DFT results

crystal; space group; case; functional; result
Li2TlICl2; I-42m; -; HSE06; "unit cell dimension a 5.814 Å; unit-cell edge length c 19.48 Å; density 4.197 g/cm³; mean NN distance 2.620 Å"
La6InGa; P-6m2; 2 GPa; r²SCAN; "unit cell dimension a 7.146 Å; unit-cell edge length c 5.429 Å; density 7.041 g/cm³; mean NN distance 3.272 Å; shortest Ga nearest-neighbour distance 3.291 Å; longest Ga bond length in the first coordination shell 3.576 Å"
LaYSbBi; R3m; +2% uniaxial strain parallel to [11-20]; r²SCAN; "unit cell dimension a 4.565 Å; unit-cell edge length c 22.11 Å; density 6.893 g/cm³; mean NN distance 3.177 Å; shortest Bi nearest-neighbour distance 3.180 Å; longest Bi bond length in the first coordination shell 3.310 Å"
Sr2Au4AgSn3; P-4m2; -; r²SCAN; "unit cell dimension a 4.731 Å; unit-cell edge length c 10.99 Å; density 9.631 g/cm³; mean NN distance 2.884 Å; shortest Ag nearest-neighbour distance 2.757 Å; longest Ag bond length in the first coordination shell 2.757 Å"